Simulation summary

monoclinic hafnium(IV) oxide (P2₁/c, monoclinic), Li_Hf, M_tot = 3 μ_B at q = +2, M_tot = 2 μ_B at q = +1 by HISS (remark: the same atoms are lower as another defect; the spin is unsure) -> mass-weighted structural difference ΔQ = (Σ mi ΔR_i²)^½ between charge states +2 and +1 3.55 amu^½ Å, largest shift in atomic position between the relaxed +2 and +1 charge states 0.16 Å
quartz (silicon(IV) oxide) (P3₂21, trigonal), Ga_Si-Hᵢ associate, M_tot = 1 μ_B at q = +1, M_tot = 0 μ_B at q = 0 by DD-r2SCAN -> mass-weighted structural difference ΔQ = (Σ mi ΔR_i²)^½ between charge states +1 and 0 2.45 amu^½ Å, largest shift in atomic position between the relaxed +1 and 0 charge states 0.21 Å
diamond cubic Si (Fd-3m), Nb on Si's site, net spin 0 μB at charge +1 and 1 μB at charge 0 by DD-r2SCAN -> mass-weighted structural difference ΔQ = (Σ mi ΔR_i²)^½ between charge states +1 and 0 9.42 amu^½ Å, largest shift in atomic position between the relaxed +1 and 0 charge states 0.85 Å
β-trisilicon tetranitride, V_N-V_Si associate, N site with 3 Si ligands, mean bond length 1.73 Å, net spin moment 2 μB when the charge is +1 and 1 μB when it is 0 by DD-r2SCAN -> mass-weighted structural difference ΔQ = (Σ mi ΔR_i²)^½ between charge states +1 and 0 1.42 amu^½ Å, largest shift in atomic position between the relaxed +1 and 0 charge states 0.24 Å
4H-carborundum (P6₃mc, hexagonal), Wᵢ, M_tot = 1 μ_B at q = +3, M_tot = 0 μ_B at q = +2 by HISS -> mass-weighted structural difference ΔQ = (Σ mi ΔR_i²)^½ between charge states +3 and +2 1.90 amu^½ Å, largest shift in atomic position between the relaxed +3 and +2 charge states 0.12 Å